Simulation summary

(0 0 1)-oriented Pt$_4$Cu$_5$ surface (space group I4/mmm, no. 139), film thickness 7.6 Å by GAM → calculated E$_g$ 0.0 eV
(11$\bar{2}$0)-oriented HgGaSbTe surface (space group R3m, no. 160), film thickness 4.4 Å by N12-SX → calculated E$_g$ 1.8 eV
Nb$_2$TaMo$_3$W$_3$ (space group Cm, no. 8) by HSE06 → calculated E$_g$ 0.0 eV
(1 0 0)-oriented Hf$_2$NiZnN surface (space group P4/nmm, no. 129), film thickness 10.2 Å by r2SCAN → calculated E$_g$ 0.0 eV
Ta$_5$Mo (space group Cmmm, no. 65) by LDA → calculated E$_g$ 0.0 eV
Nb2Co3Al (space group P63/mmc), (10-10) surface, 12.6 Å film by HSE06 → calculated E$_g$ 0.0 eV
TiTaW2 (space group F-43m), (110) surface, 9.0 Å film by HSE06 → calculated E$_g$ 0.0 eV
(0 0 1)-oriented MnP-type RhSb surface, film thickness 9.5 Å by r2SCAN → calculated E$_g$ 0.0 eV
WMo$_4$Se$_{10}$ (space group Cm, no. 8), nanosheet, layer count 1 by HSEsol → calculated E$_g$ 1.9 eV [measured: bulk Mo0.8W0.2Se2 (alloy, P63/mmc): smallest direct gap 1.55 eV (single crystal, 300 K, A exciton transition energy, exciton binding not added, piezoreflectance)]
(1 0 0)-oriented Mg$_4$Rh$_3$Cu surface (space group I4/mmm, no. 139), film thickness 8.7 Å by HISS → calculated E$_g$ 0.0 eV
TaMoS$_4$ (space group Pmma, no. 51), nanosheet, N = 3 layers by HISS+SOC → calculated E$_g$ 0.0 eV
(0001)-oriented Sr$_3$MnN$_3$ surface (space group P6$_3$/m, no. 176), film thickness 10.4 Å by r2SCAN → calculated E$_g$ 0.0 eV
(0 1 0)-oriented Hf$_2$Nb$_2$CN$_2$ surface (space group Imm2, no. 44), film thickness 11.1 Å by HSE06 → calculated E$_g$ 0.0 eV
(10$\bar{1}$0)-oriented Mg$_3$Ir$_2$PdIn$_3$ surface (space group P$\bar{6}$2m, no. 189), film thickness 13.3 Å by HSE06 → calculated E$_g$ 0.0 eV
(1 1 0)-oriented ZrPd$_2$Ag surface (space group P4/mmm, no. 123), film thickness 9.7 Å by vdW-DF-cx → calculated E$_g$ 0.0 eV
Au6Sn3Bi (space group Cmc21), (100) surface, 9.3 Å film by HISS → calculated E$_g$ 0.0 eV